First-principles data

Within optB88-vdW on rev-vdW-DF2 geometries, an ordered monolayer of the thiol C8H18S (R-SH → RS* + ½ H2, R = octyl) on clean Cu(100) (4.51 molecules per nm², 2 per cell) (remark: this kind of calculation missed its lab check; without the metal adatoms that real thiolates bind; such changes were mostly too negative; noisy by about 0.05 eV) is found to have a work-function modification Δϕ due to the coating of -1.85 eV. Within rev-vdW-DF2, an ordered monolayer of the carboxylic acid C12H24O2 (R-COOH → RCOO* + ½ H2, R = undecyl) on clean W(110) (4.04 molecules per nm², 2 per cell) (remark: this kind of calculation missed its lab check; such changes were mostly too negative) is found to have a work-function modification Δϕ due to the coating of -1.95 eV. Within optB88-vdW on rev-vdW-DF2 geometries, an ordered monolayer of the thiol C12H26S (R-SH → RS* + H*, R = dodecyl, H* on a surface anion) on clean (0001) facet of α-phase Al2O3 (5.11 molecules per nm², 1 per cell) (remark: this kind of calculation missed its lab check; such changes were mostly too negative) is found to have a coating-induced work function change Δφ from the vacuum level shift under flat-band conditions of 0.66 eV. Within optB88-vdW on rev-vdW-DF2 geometries, an ordered monolayer of the phosphonic acid C11H23O3P (R-PO(OH)2 → RPO3H* + H*, R = undec-10-enyl, H* on a surface anion) on (-111) face of bare monoclinic HfO2 (2.29 molecules per nm², 1 per cell) (remark: this kind of calculation missed its lab check; such changes were mostly too negative; protons moved, so the layer isn't quite the equation's product) is found to have a coating-induced work function change Δφ from the vacuum level shift under flat-band conditions of -1.12 eV. Within optB88-vdW on rev-vdW-DF2 geometries, an ordered monolayer of the carboxylic acid C9H18O2 (R-COOH → RCOO* + H*, R = octyl, H* on a surface anion) on uncoated Cu2O(111) substrate (4.84 molecules per nm², 3 per cell) (remark: this kind of calculation missed its lab check; such changes were mostly too negative; a non-stoichiometric surface may be more stable; not every molecule is bonded to the surface; protons moved, so the layer isn't quite the equation's product; includes a rearrangement of the surface) is found to have a coating-induced work function change Δφ from the vacuum level shift under flat-band conditions of -1.53 eV.